DFT results

4H-carborundum, C-on-Si antisite next to F at the C position, polytype: 4H, defect charge: +2, total spin: 1/2, Si site: hexagonal, C site: quasi-cubic, approx. defect point group: Cs by PBEsol on HSE06 geometries -> spin population summed over all C atoms 0.61 electrons, spin population summed over all F atoms 0.03 electrons, spin population summed over all Si atoms 0.35 electrons
HfO2 (Pca21), C on O's site next to Ti on Hf's site, charge +1, spin 1/2, on the O site with 3 Hf at a mean 2.10 Å, about C1 symmetry by r2SCAN on HSE06 geometries (remark: this charge is never the stable one; the electron may be partly the host's own) -> spin population summed over all C atoms 0.62 electrons, spin population summed over all Hf atoms 0.03 electrons, spin population summed over all O atoms 0.22 electrons, spin population summed over all Ti atoms 0.13 electrons
C (carbon) (Fd-3m, No. 227), substitutional Re atom, charge state 0, S = 1/2, approximately D2d symmetry by r2SCAN on HSE06 geometries -> spin population summed over all C atoms 0.30 electrons, spin population summed over all Re atoms 0.70 electrons
Si2N2O (disilicon dinitride oxide) (Cmc21, No. 36), C at the N position next to C at the N position, defect charge -1, electron spin 1/2, point symmetry ~C1 by DFT-HSE06 -> spin population summed over all C atoms 0.84 electrons, spin population summed over all N atoms 0.05 electrons, spin population summed over all O atoms 0.04 electrons, spin population summed over all Si atoms 0.06 electrons